Computed values

- Si on Al's site near the interface of amorphous Al2O3 on amorphous SiO2, 4.9 Å into the amorphous Al2O3 from interface 2, at a site bonded to 5 O: hybrid DFT (HSE06) (remark: one site in one model; a metastable level; the glass itself may hold the carrier; includes a wider rearrangement of the stack; this method missed its lab check; includes rebonding) vertical defect level above the valence band edge of amorphous Al₂O₃, charge state +2 to +1 2.40 eV, structural relaxation energy after vertical charging, q = +2 to q = +1 2.33 eV, ΔQ (+2/+1) 19.1 amu^½ Å